Simulation summary

Compound & System & Method & Remark & Result \\
\hline
α-cristobalite SiO2(101) with 4.9 single silanols per nm² & reaction O-MoCl4* + AlHMe2 → O-MoHCl3* + AlMe2Cl (ligand swap with a co-reactant; following O-H* + MoCl5 → O-MoCl4* + HCl; the grafted Mo is bonded to one O of the surface), 1.63 nm² cell & r2SCAN+rVV10 & - & Mo-H bond length of the newly formed bond in the product 1.67 angstrom \\
transition state of the gas-phase oxidative addition Rh(acac)(cod) + SiH4 → RhH(SiH3)(acac)(cod) & singlet path; acac: acetylacetonate, cod: 1,5-cyclooctadiene & ωB97X-D3(BJ) & - & imaginary-mode wavenumber (magnitude) 65 cm-1; total Hirshfeld charge of the reactant 1 fragment 0.06 e \\
In3 cluster adsorbed on the clean (-111) surface of monoclinic HfO2 & lowest form found, unreacted with the surface & DFT (PBEsol) & the same calculation in r2SCAN+rVV10 missed its lab check & Eb/n relative to isolated adatoms (positive = attractive) 0.46 eV; detachment energy of one atom to an isolated adatom 0.74 eV; average energy per atom needed to remove all atoms of the cluster from the surface to vacuum as free atoms 1.87 eV \\
Si(100)-(2×1), with one H on each dimer atom & etch step (*Si)Si(OH)3 + H2O2(g) → *Si(OH) + Si(OH)4(g) (H2O2 breaking the last Si-Si back bond; once the site has reacted with 2 H2O), 1.18 nm² cell & transition-state theory on HSE06-D3(BJ)//r2SCAN+rVV10 & r2SCAN+rVV10 missed its lab check on barriers; a lower path may exist & common logarithm of the reaction frequency per free site in s⁻¹ at 25 °C, gas supplied at 1 Torr -10.2; common logarithm of the reaction frequency per free site in s⁻¹ at 250 °C, gas supplied at 1 Torr -5.4; common logarithm of the reaction frequency per free site in s⁻¹ at 600 °C, gas supplied at 1 Torr -2.7; log10(k/s⁻¹) from the adsorbed state at 25 °C -5.6; log10(k/s⁻¹) from the adsorbed state at 250 °C 1.8; log10(k/s⁻¹) from the adsorbed state at 600 °C 5.8 \\